Within rev-vdW-DF2, a missing S atom in an unsupported single layer of 2H-MoS2 under an in-plane biaxial tensile strain of 4% (remark: not checked against measurements) is found to have a formation energy when neutral (from α-S) of 3.29 eV, a formation energy when neutral (Mo-rich) of 2.02 eV and a formation energy when neutral (S-rich) of 3.29 eV.
Within scalar-relativistic MP2, an isolated pair of neutral Co and Hg atoms (lowest electronic state found, relative to the separate atoms) (remark: not checked against measurements; far from CCSD(T), as second order isn't enough) is found to have an interaction energy (1.6 Å apart) of 12.87 eV.
Within ωB97M-V//r2SCAN+rVV10, the reaction Ru(tmm)(CO)3 → Ru(tmm)(CO)2* + CO (Ru(tmm)(CO)3 = tricarbonyl(trimethylenemethane)ruthenium) at a full inhibitor layer of benzenethiol (bound by PhSH + NH2* → C6H5S* + NH3; 3.4 per nm²), less one molecule per cell, on non-crystalline Si3N4 with 4.3 surface NH2 and 4.3 surface NH per square nanometer (1.16 nm² cell) (remark: not checked against measurements; its edge-sharing tetrahedra may be unusually reactive; one patch of a glass that a learned potential made; the slab has a lower form) is found to have a reaction energy (from the separated reactants to the adsorbed products) of 0.74 eV and a reaction energy (from the separated reactants to the separated products) of 0.92 eV.
An O atom (bonded to 1 In and 2 Ga; to 2 In and 2 Ga without the defect; 3.96 Å from the defect) at an O vacancy (charge +2; the missing O was bonded to 1 In and 2 Ga; nearest metals In at 2.1 Å, Ga at 2.2 Å, Ga at 2.3 Å, Ga at 2.7 Å and Ga at 3.2 Å) in amorphous In-Ga-O with In:Ga = 1:1 was studied in HSE06 on r2SCAN geometries (remark: such values missed their lab check; a learned potential made the glass; includes a lasting rearrangement of the glass), where its quadrupole coupling C_Q of ¹⁷O equals 5.01 MHz.
An In atom (bonded to 6 O; 3.79 Å from the defect) at an O vacancy holding one H (charge +1; as H on metal; the missing O was bonded to 3 In and 1 Ga; nearest metals Ga at 1.9 Å, In at 2.2 Å, In at 2.4 Å, In at 2.6 Å and Ga at 3.6 Å) in non-crystalline InGaZnO4 was studied in r²SCAN (remark: not checked against measurements; a learned potential made the glass; without the cell's charged background, about 0.2 eV higher per unit of positive charge; with the core hole its sign may differ), where its initial-state In 1s binding-energy shift (relative to its element's mean in the defect-free film) equals -0.25 eV and its initial-state In 1s binding-energy shift (relative to the same atom without the defect) equals 0.05 eV.
Within rev-vdW-DF2, C2H5 on N/Ti-terminated TiN(100) (remark: this method missed its lab check) is found to have a formation energy (against CH4(g) and H2(g)) of 1.26 eV.
wurtzite AlN with B on 16.7% of the cation sites ((0001) film at -2% biaxial strain, one quasi-random Al40B8N48 cell) was studied in PBEsol (remark: not checked against measurements), where its lattice constant a equals 2.964 Å and its lattice constant c equals 4.908 Å.
A C atom (in C2H6Al; bonded to 3 H and Al, and to Ru of the surface) of the adsorbed product of the step AlMe3 → AlMe2* + Me* on pristine ruthenium (0001) substrate (coverage 0.99 per nm²) was studied in r2SCAN+rVV10 (remark: the product may have lower forms), where its bond length C-H equals 1.10 Å, its bond length C-Al equals 2.21 Å, its bond length C-Ru (to the surface) equals 2.27 Å and its height above the adsorbate-free surface's top heavy atom equals 2.3 Å.
Within HSE06 on r2SCAN geometries, an In atom (neighbours O at 2.09, 2.12, 2.19, 2.21 and 2.21 Å; nearest metal Ga at 3.03 Å; 4.35 Å from the defect) at an O vacancy (charge +1; the missing O was bonded to 2 Ga and 1 Zn; nearest metals Ga at 1.8 Å, Ga at 1.9 Å, Zn at 2.2 Å, Zn at 3.6 Å and Zn at 3.7 Å) in amorphous In-Ga-Zn oxide (In:Ga:Zn = 1:4:1) (remark: not checked against measurements; a learned potential made the glass; this method's Ga and In couplings were 30 to 70% too small in two measured radicals; the isotropic part lacks core polarization; this form is never the stable one in HSE06) is found to have an isotropic ¹¹⁵In hyperfine coupling of 97.0 MHz, a principal ¹¹⁵In hyperfine value (smallest in size) of 96.0 MHz, a principal ¹¹⁵In hyperfine value (middle in size) of 96.0 MHz and a principal ¹¹⁵In hyperfine value (largest in size) of 99.0 MHz.
Interstitial F (F_i) in tetragonal perovskite BaTiO3 (with the pure elements as reservoirs) was studied in HSE06 (remark: the perfect host is probably unstable at 0 K; a lower state may be missing; the guest may have taken a host atom's site; not checked against measurements), where its formation energy with Fermi level at valence band top (charge +2) equals -2.98 eV.
Ir_i in amorphous HfO2 (charge 0, mean over cells' lowest sites) was studied in HSE06 on r2SCAN geometries (remark: not checked against measurements; a learned potential made the glass; the glass settled further in some cells), where its solution energy (against a free Ir atom) equals -2.86 eV.
Within PBE0-D3(BJ)/SMD//B3LYP-D4, the rupture of the Si–N linkage of Si(NH2)3–NHSiH3 (a molecular model of silicon nitride) on reaction with the F⁻ ion in water (3 further explicit waters, etchant at 1 mol/L, associative path) (remark: this method missed its lab check; ωB97M-V's Si-N barriers are far below those from measured etch rates) is found to have a Gibbs energy barrier at 25 °C (largest rise from the reactants or any minimum reached first) of 85.6 kJ/mol and a log10 of the Eyring rate per bond in s⁻¹ (25 °C, 1 mol/L of etchant) of -2.2.
Within r²SCAN, an O atom (bonded to 3 In and 1 Ga; 3.79 Å from the defect) at an O vacancy holding two H (charge +2; as one H on metal and a hydroxyl; the missing O was bonded to 3 In and 1 Zn; nearest metals Zn at 1.8 Å, In at 2.1 Å, In at 2.4 Å, In at 2.4 Å and Ga at 3.8 Å) in amorphous 2:1:1 indium-gallium-zinc oxide (remark: not checked against measurements; a learned potential made the glass; without the cell's charged background, about 0.2 eV higher per unit of positive charge; with the core hole its sign may differ) is found to have an initial-state O 1s binding-energy shift (relative to its element's mean in the defect-free film) of -0.10 eV and an initial-state O 1s binding-energy shift (relative to the same atom without the defect) of 0.12 eV.
The reaction SnCl4 → SnCl3* + Cl* on Si(100)-(2×1), with one H on each dimer atom (1.18 nm² cell) was studied in optB88-vdW//r2SCAN+rVV10 (remark: not checked against measurements), where its reaction energy (from the separated reactants to the adsorbed products) equals -1.10 eV.
Within r2SCAN-D4//ωB97X-D3(BJ), the gas-phase dissociation HfMe2 → HfMe + CH3 (remark: not checked against measurements; the spin-orbit correction may lower a closed shell slightly too much) is found to have a bond dissociation energy at 0 K of 3.01 eV.
the gas-phase reaction Ir(allyl)(C2H4)2 → Ir(allyl)(C2H4) + C2H4 was studied in CCSD(T)//PBE0-D3(BJ) (remark: not checked against measurements), where its bond dissociation enthalpy at 298 K equals 152.5 kJ/mol.
the reaction RuF(NH2)(g) + e⁻ → RuF⁻(g) + NH2(g) was studied in PBE0-D3(BJ)//ωB97X-D3(BJ) (remark: not checked against measurements), where its thermochemical threshold energy at 0 K equals 2.12 eV.
Within harmonic transition-state theory on RPBE//rev-vdW-DF2, the reaction dmbd* → CH3C(CH2)C(CH2)CH2* + H* on Ru/Si-terminated CsCl-type RuSi(110) (dmbd: 2,3-dimethylbutadiene) is found to have a log10 of the forward rate constant in s⁻¹ (200 °C) of 5.1, a log10 of the forward rate constant in s⁻¹ (300 °C) of 6.5, a log10 of the forward rate constant in s⁻¹ (400 °C) of 7.5, a log10 of the backward rate constant in s⁻¹ (300 °C, per site at unit coverages) of 11.9 and a log10 of the reaction probability per collision from the gas (300 °C) of -13.7.
Within r2SCAN on r2SCAN+rVV10 geometries, a surface Ge atom (bonded to 4 Ge, and to Hf of the adsorbate; 1.7 Å below the adsorbate-free surface's top heavy atom) beside the adsorbed product of the step Hf(NMe2)4 → Hf(NMe2)3* + NMe2* on bare Ge(100), with buckled dimers (p(2×2)) (coverage 0.78 per nm²) (remark: the product may have lower forms) is found to have a Bader charge of Ge (ground state) of -0.22 e and a Bader charge of Ge (with the core hole, counting its charge) of -0.53 e.
A surface Al atom (bonded to 3 O, and to Cl of the adsorbate; 0.6 Å above the adsorbate-free surface's top heavy atom; one of 3 alike) beside reacted PCl3 (split into P (on O) and 3 × Cl (on Al)) on clean α-Al2O3(0001) (coverage 0.73 per nm²) was studied in r2SCAN on r2SCAN+rVV10 geometries (remark: other products may be lower), where its Bader charge of Al (ground state) equals 2.46 e and its Bader charge of Al (with the core hole, counting its charge) equals 2.87 e.
the aqueous cleavage of the Si-O bond of SiF2-O in the ring SiF2O(SiH2O) (a cluster model of strained SiO2) by F⁻ (3 further explicit waters, etchant at 1 mol/L, associative path) was studied in ωB97M-V/SMD//B3LYP-D4 (remark: this method missed its lab check; no saddle was found, so a constrained structure stands in for it), where its electronic energy of the first transition state relative to the separated reactants (Si-F forms) equals -24.0 kJ/mol.
Within ωB97M-V/SMD//B3LYP-D4, aqueous Si–N cleavage of the Si(NHSiH3)3-NH2 cluster model of SiN_x with water as the reactant and H3PO4 as the promoter (3 further explicit waters, etchant at 1 mol/L, associative path) (remark: this method missed its lab check) is found to have a Gibbs energy of the product complex relative to the separated reactants (25 °C) of -63.7 kJ/mol.
Within r2SCAN+rVV10, isolated platinum adatom on an unsupported 2H-WSe2 monolayer (remark: such values missed their lab check) is found to have a transition level above valence band (0/-1) of 1.87 eV, a transition level below conduction band (0/-1) of -0.16 eV and a transition level relative to the vacuum level (0/-1) of -3.48 eV.
Within transition-state theory with Eckart tunneling on PW6B95-D3(BJ)//ωB97X-D3(BJ), the gas-phase oxidative addition Ir(C2H4)Cp + CH3CH2I → Ir(C2H4)(C2H5)CpI (remark: the same calculation in ωB97M-V missed its lab check on rates; may be far slower at low pressure; backside and radical paths weren't searched) is found to have a log10 of the rate constant in cm³ molecule⁻¹ s⁻¹ (100 °C, high-pressure limit) of -16.7, a log10 of the rate constant in cm³ molecule⁻¹ s⁻¹ (200 °C, high-pressure limit) of -16.4, a log10 of the rate constant in cm³ molecule⁻¹ s⁻¹ (300 °C, high-pressure limit) of -16.2 and a log10 of the rate constant in cm³ molecule⁻¹ s⁻¹ (400 °C, high-pressure limit) of -16.0.
Se on O's site in wurtzite ZnO (P63mc) (charge +1, spin 1/2, about C1 symmetry, nucleus: O with 4 Zn at 1.92 to 2.00 Å, 3.28 Å from the atom with the most spin) was studied in HSE06, where its quadrupole coupling eQVzz/h of ¹⁷O equals -1.18 MHz, its field-gradient asymmetry η equals 0.28, its net spin on the atom (in its Voronoi cell) equals 0.037 electrons, its net s spin on the atom (in its PAW sphere) equals 0.001 electrons and its net p spin on the atom (in its PAW sphere) equals 0.034 electrons.
the gas-phase dissociation BH2Ph → BH2 + Ph was studied in ωB97M-V//ωB97X-D3(BJ) (remark: not checked against measurements), where its bond dissociation energy at 0 K equals 5.20 eV.
Within r²SCAN, Cl on O's site in amorphous In-Ga-Zn oxide (In:Ga:Zn = 3:1:1) (at an O site originally bonded to Ga at 1.85 Å, Ga at 1.95 Å, In at 2.16 Å) (remark: a learned potential made the glass; not checked against measurements; one site in one model) is found to have a reaction energy of filling the O vacancy (negative if favourable) (from ½Cl2, charge 0 when empty and +1 when filled, Fermi level at the conduction band minimum) of -3.27 eV and a reaction energy of filling the O vacancy (negative if favourable) (from ½Cl2, charge +2 when empty and +1 when filled, Fermi level at the conduction band minimum) of -0.64 eV.
Within r²SCAN, the C54 TiSi2(001) / CsCl-type IrAl(110) junction (listed from the bottom up, matched at 5:8 surface cells, strained by up to 1.2%, each crystal's close-packed rows turned from the last one's by 23°, with a the shortest axis and c the longest) (remark: this method missed its lab check; an idealized interface; it has moments that may be an artifact) is found to have a work of adhesion (between the lower TiSi2 and the upper IrAl) of 2.93 J/m².
Within PBEsol, w-AlN:(Be,O) with Be substituting 8.33% of cations and O substituting 8.33% of anions (stress-free, one quasi-random Al44Be4N44O4 cell, uniform polarization reversal through the layered hexagonal structure) (remark: not checked against measurements) is found to have a switching barrier of 187.8 meV per formula unit, an energy of the reversed state relative to the start, with the dopants left in place of -0.7 meV per formula unit and a spontaneous polarization (half the charge switched along c) of 132.7 μC/cm².
A vanadium substitutional on Ga in β-Ga2O3 (on the 4i site with 6 O neighbours at a mean 2.00 Å, with the pure elements as reservoirs) was studied in r2SCAN with HSE06 band edges (remark: not checked against measurements), where its formation energy with Fermi level in mid gap equals -1.98 eV and its most stable charge with Fermi level in mid gap equals 1 e.
Ga on Si's site in MnP-type NiSi (Pnma) was studied in RPBE (remark: not checked against measurements), where its relaxation volume equals 3.0 Å³, its slope of the formation energy with tensile biaxial strain in the (001) plane equals -13 meV/% and its slope of the formation energy with tensile strain under uniaxial stress along [100] equals -18 meV/%.
Pca2_1 ZrO2:Si with 3.12% Si on the cation sublattice and 3.12% uncompensated O vacancies on the O sublattice (stress-free, one quasi-random Zr31SiO62 cell, uniform polarization reversal with the polar and spacer layers swapping roles) was studied in HSE06 on r2SCAN+rVV10 geometries, where its theoretical band gap (at the transition state) equals 1.9 eV.